Simulation summary

Task: estimate the DFT-r2SCAN result for Sr₃Ti₃O₆(BO₃)₂ in P-62m, No. 189 (non-spin-polarized).
Answer: theoretical lowest direct bandgap 2.80 eV

Q: What does DFT-r2SCAN give for ErCd₂In in Cmcm, No. 63?
A: The ρ_calc is 9.12 g/cc and the density of states at the Fermi level is 0.398 per eV per atom.

Task: estimate the DFT-r2SCAN result for Sc₃AgN in Pm-3m, No. 221.
Answer: largest atom-resolved magnetic moment 0.14 μB, spontaneous magnetization 0.16 T, modulus of the electron spin polarization P(EF) 62 % and energy by which FM order is favored over the best competing order 19 meV per magnetic atom

Q: What does DFT-r2SCAN give for Pb(HCO2)2 in Fmm2?
A: The formation energy is -0.97 eV per atom.

Task: estimate the DFT-PBEsol result for PaGe in Fm-3m.
Answer: logarithmically averaged phonon energy ħω_log 13.5 meV and product λ⟨ω²⟩ of EPC constant and mean square phonon frequency 35 meV²

Q: What does r²SCAN+rVV10 give for BaHg₂O₂ in Cmcm, No. 63?
A: The formation energy is -1.38 eV per atom.

Task: estimate the r²SCAN+rVV10 result for Lu₂MgSe₄ in P2/m, No. 10.
Answer: magnetization M 0.00 μ_B/atom

Task: estimate the r²SCAN+rVV10 result for K₃SnS₃ in C2/m, No. 12.
Answer: formation energy -1.20 eV per atom

Task: estimate the r²SCAN+rVV10 result for CrP₂ in Pnnm, No. 58.
Answer: largest atom-resolved magnetic moment 2.18 μB, spontaneous magnetization 0.00 T and energy by which FM order is favored over the best competing order -127.3 meV per magnetic atom

Q: What does r²SCAN+rVV10 give for NaBe₂F₅ in C2, No. 5?
A: The theoretical Eg is 7.69 eV.

Q: What does PBEsol, quasi-harmonic to first order give for Tm₄IrHg₃ in P4/mmm, No. 123?
A: The mean linear CTE (300–1000 K, PBEsol) is 13.2 ppm/K, the direction-averaged linear CTE at 300 K from PBEsol is 13.0 ppm/K, the Grüneisen γ (PBEsol, 300 K) is 1.86 and the (∂P/∂T)_V at 300 K from PBEsol is 3.47 MPa/K.

Task: estimate the DFT-r2SCAN result for Li₂SeO₄·H₂O in P2₁, No. 4.
Answer: ρ_calc 2.60 g/cc, formation energy with respect to competing phases 2 meV per atom and cohesive energy (E_coh) 3.87 eV per atom
Experiment gives Li2SeO4·H2O (P21) a density of 2.56 g/cm³ (298 K).

Q: What does HSE06, on the structure from r²SCAN, of the electrons alone, at long wavelengths give for NiPtS2 in Pmmm?
A: The HSE06 refractive index is 3.235 and the HSE06-calculated refractive-index anisotropy Δn is 0.557.

Q: What does r²SCAN+rVV10 give for CsLaS₂ in R-3m, No. 166?
A: The ε(0) is 11.9.

Task: estimate the r²SCAN+rVV10 result for Hf₄TiN₅ in R-3m, No. 166.
Answer: volume per atom 11.1 Å³/atom

Task: estimate the r²SCAN, of the electrons alone, at long wavelengths result for BiInTe₃ in R3m, No. 160.
Answer: optical anisotropy Δn 0.365 and refractive index n 3.571